Pd3Co2 in R-3m, No. 166; r2SCAN with spin–orbit coupling; anisotropy constant K: 0.14 MJ/m³; magnetic anisotropy energy (MAE): 0.029 meV per magnetic atom
CuSrOSe in P6_3mc, No. 186; r2SCAN with spin–orbit coupling; anisotropy constant K: -0.090 MJ/m³; magnetic anisotropy energy (MAE): -0.044 meV per magnetic atom
MnRb2H6 in Fm-3m, No. 225; r2SCAN with spin–orbit coupling; anisotropy constant K: -0.0099 MJ/m³; magnetic anisotropy energy (MAE): -0.0096 meV per magnetic atom
C16H20Gd2O20S2 in P-1; r2SCAN with spin–orbit coupling; anisotropy constant K: 0.048 MJ/m³; magnetic anisotropy energy (MAE): 0.088 meV per magnetic atom